{"compound": "W₃Mo₅", "space_group": "Imm2, orthorhombic", "method": "r²SCAN", "cell volume per atom [Å^3/atom]": 15.7}
{"compound": "MoW", "space_group": "P4/nmm, tetragonal", "method": "TM", "N(E) within ~0.2 eV of E_F [states/eV per atom]": 0.525, "mean carrier speed at the Fermi energy [10⁵ m/s]": 5.146}
{"compound": "Ta₂RhAuCo₂Cd₂", "space_group": "P4̄m2, tetragonal", "system": "+1% (110) biaxial strain", "method": "GGA-PBEsol", "N(E) within ~0.4 eV of E_F [states/eV per atom]": 0.623, "spin polarization near the Fermi level [%]": 1.31, "maximum site-projected spin moment [μB]": 1.039, "strain-induced change in total energy [meV/atom]": 2.918, "average in-plane stress (tensile positive) [GPa]": 3.215}
{"compound": "Ga₃Al₃Sb₂PAs₃", "space_group": "Cm, monoclinic", "system": "under uniaxial strain of -1.5% in the [100] direction", "method": "HSE", "average electron effective mass [m₀]": 0.25}
{"compound": "InMgTiCl6", "space_group": "P312", "method": "vdW-DF-C09", "theoretical bandgap energy [eV]": 0.00}
{"compound": "Cu₁₀AlCo", "space_group": "P6̄2m, hexagonal", "method": "MACE-MPA-0 (machine-learned potential)", "enthalpy of formation [eV/atom]": 0.00}
{"compound": "V₄Cu", "space_group": "Fmmm, orthorhombic", "system": "at 12 gigapascals", "method": "r2SCAN+rVV10", "N(E) within ~0.2 eV of E_F [states/eV per atom]": 0.991}
{"compound": "SrBi₂O₄", "space_group": "C2/m, monoclinic", "system": "-2% (100) biaxial strain", "method": "HSE06+D3", "theoretical lowest direct bandgap [eV]": 4.033, "strain-induced change in total energy [meV/atom]": 4.925, "average in-plane stress (tensile positive) [GPa]": -1.744}